{"compound": "WPdPt2", "space_group": "P4/mmm", "method": "r2SCAN", "average interband contribution to Im(ε) in the 800–2500 nm range": 43}
{"compound": "LaCu3Rh4O12", "space_group": "Im-3, cubic", "method": "r2SCAN+U", "σ_abs/V for a small spherical nanoparticle in water at λ = 400–700 nm [μm²/μm³]": 12, "σ_abs/V for a small spherical nanoparticle in water at λ = 700–1350 nm [μm²/μm³]": 3.0}
{"compound": "Zr4CuAl2", "space_group": "I4mm, tetragonal", "method": "r2SCAN", "mean atoms-in-molecules (AIM) basin volume for Zr [Å^3]": 18.3, "mean atoms-in-molecules (AIM) basin volume for Cu [Å^3]": 18.8, "mean atoms-in-molecules (AIM) basin volume for Al [Å^3]": 21.3}
{"compound": "Ni2Mn3V(PO4)6", "space_group": "P1, triclinic", "method": "r2SCAN+U", "saturation magnetization [T]": 0.055}
{"compound": "ZrRh4Zn3", "space_group": "P4/mmm, tetragonal", "method": "r2SCAN", "resistivity–mean free path product along the worst axis [×10⁻¹⁶ Ω m²]": 15.7}
{"compound": "TiFePtZn", "space_group": "F-43m, cubic", "method": "r2SCAN", "atomic volume [Å^3/atom]": 14.0}
{"compound": "SrCaIrO6", "space_group": "P-31c, trigonal", "method": "r2SCAN", "saturation magnetization [T]": 0.086, "spin polarization of the density of states at the Fermi level [%]": 99}
{"compound": "EuTiO3Cl", "space_group": "C2/m, monoclinic", "method": "r2SCAN", "avg. Bader charge (Eu) [e]": 2.09, "avg. Bader charge (Ti) [e]": 2.34, "avg. Bader charge (O) [e]": -1.23, "avg. Bader charge (Cl) [e]": -0.75}
{"compound": "Ba3GeI2", "space_group": "Fddd, orthorhombic", "method": "r2SCAN+rVV10", "electron effective mass [mₑ]": 0.43}
{"compound": "Zr5Ru4Ir", "space_group": "P4/mmm", "method": "r2SCAN", "K_0 [GPa]": 195}
{"compound": "K2TlLaF8", "space_group": "P2/m", "method": "r2SCAN", "bandgap (r2SCAN, SOC not included) [eV]": 3.60}
{"compound": "Hf2PtN", "space_group": "Cmcm, orthorhombic", "method": "r2SCAN", "Hf 5d projected DOS at the Fermi level (states/eV per Hf atom)": 0.77, "Pt 5d projected DOS at the Fermi level (states/eV per Pt atom)": 0.36, "N 2p projected DOS at the Fermi level (states/eV per N atom)": 0.10}
{"compound": "MnNiPd3", "space_group": "Cmcm", "method": "r2SCAN", "avg. Bader charge (Mn) [e]": 0.91, "avg. Bader charge (Ni) [e]": 0.16, "avg. Bader charge (Pd) [e]": -0.36}
{"compound": "YAlB4", "space_group": "Cmmm, orthorhombic", "method": "r2SCAN", "electric field gradient (EFG) V_zz at yttrium nuclei [×10²¹ V/m²]": -1.07, "asymmetry parameter η of the Y EFG tensor": 0.38, "electric field gradient (EFG) V_zz at aluminum nuclei [×10²¹ V/m²]": 0.83, "asymmetry parameter η of the Al EFG tensor": 0.08, "unsigned quadrupole coupling constant (QCC) of Al [MHz]": 2.96, "highest Al NQR frequency [MHz]": 0.886}
{"compound": "Heusler Co2NbAl", "method": "r2SCAN", "remark": "metallic, and in good metals electrons carry most of the heat", "carrier thermal conductivity LσT at room temperature calculated with PBEsol [W m⁻¹ K⁻¹]": 23, "ratio of bulk to shear moduli (K/G)": 1.81, "longitudinal sound velocity v_L [km/s]": 6.80, "transverse wave speed c_T [km/s]": 3.83, "average sound speed v_avg [km/s]": 4.27, "T_Debye [K]": 539, "minimum lattice thermal conductivity [W m⁻¹ K⁻¹]": 1.5}
{"compound": "Pt5Zn", "space_group": "C2/m", "method": "r2SCAN", "interband ε_2 at 3 eV": 11, "interband ε_2 at 5 eV": 5.4}
{"compound": "YTi2O5", "space_group": "Pmmn, orthorhombic", "method": "r2SCAN+U", "mean atoms-in-molecules (AIM) basin volume for Y [Å^3]": 12.5, "mean atoms-in-molecules (AIM) basin volume for Ti [Å^3]": 8.3, "mean atoms-in-molecules (AIM) basin volume for O [Å^3]": 14.5}
{"compound": "Ca2NiPd3Ga4", "space_group": "P-4m2, tetragonal", "method": "r2SCAN", "4p-projected electron count per Ga site in the occupied bands": 2.4, "occupied Ga 4p band centre relative to E_F [eV]": -2.92}
{"compound": "NbP4O12", "space_group": "C2/c, monoclinic", "method": "r2SCAN", "electron effective mass [mₑ]": 36.00}
{"compound": "Rb2RuBr2F4", "space_group": "P-1, triclinic", "method": "r2SCAN", "4p-projected electron count per Rb site in the occupied bands": 6.0, "centroid of the occupied Rb 4p PDOS (E_VBM = 0) [eV]": -9.88, "4d-projected electron count per Ru site in the occupied bands": 5.9, "centroid of the occupied Ru 4d PDOS (E_VBM = 0) [eV]": -3.65, "4p-projected electron count per Br site in the occupied bands": 5.4, "centroid of the occupied Br 4p PDOS (E_VBM = 0) [eV]": -2.13}
{"compound": "Mg2Ag2Au3", "space_group": "C2/m, monoclinic", "method": "r2SCAN", "mean atoms-in-molecules (AIM) basin volume for Mg [Å^3]": 6.0, "mean atoms-in-molecules (AIM) basin volume for Ag [Å^3]": 19.8, "mean atoms-in-molecules (AIM) basin volume for Au [Å^3]": 23.5}
{"compound": "K2NaCoH6", "space_group": "Fm-3m", "method": "r2SCAN", "3p-projected electron count per K site in the occupied bands": 6.0, "centroid of the occupied K 3p PDOS (E_VBM = 0) [eV]": -13.11, "3d-projected electron count per Co site in the occupied bands": 7.9, "centroid of the occupied Co 3d PDOS (E_VBM = 0) [eV]": -0.54, "1s-projected electron count per H site in the occupied bands": 1.4, "centroid of the occupied H 1s PDOS (E_VBM = 0) [eV]": -2.43}
{"compound": "K2CoCl4F2", "space_group": "C2/m, monoclinic", "method": "r2SCAN+U", "electric field gradient (EFG) V_zz at potassium nuclei [×10²¹ V/m²]": -0.84, "asymmetry parameter η of the K EFG tensor": 0.90, "unsigned quadrupole coupling constant (QCC) of K [MHz]": 1.23, "highest K NQR frequency [MHz]": 0.692, "electric field gradient (EFG) V_zz at cobalt nuclei [×10²¹ V/m²]": -14.4, "asymmetry parameter η of the Co EFG tensor": 0.32}
{"compound": "skutterudite Co2Ge3Te3", "method": "r2SCAN", "closest Co–Ge contact distance [angstrom]": 2.33, "closest Co–Te contact distance [angstrom]": 2.51}